Calculated properties

Calculations on a surface Ga atom (bonded to 3 O, and to N of the adsorbate; 1.8 Å below the adsorbate-free surface's top heavy atom; one of 2 alike) beside the adsorbed product of the step Ta(NMe2)5 → Ta(NMe2)4* + NMe2* on InGaZnO4 (amorphous, bare surface) (coverage 0.86 × 10¹⁴ cm⁻²) with r2SCAN ΔSCF on r2SCAN+rVV10 geometries (remark: its lab check passed, but had no case like this; one small patch, and a learned potential made the glass; the product may have lower forms) yield a Ga 2p3/2 binding energy shift relative to the substrate peak of -0.19 eV, a ΔBE_initial(Ga 2p3/2) vs. substrate peak of -0.16 eV and a final-state contribution to the Ga 2p3/2 core-level shift relative to the substrate peak of -0.03 eV.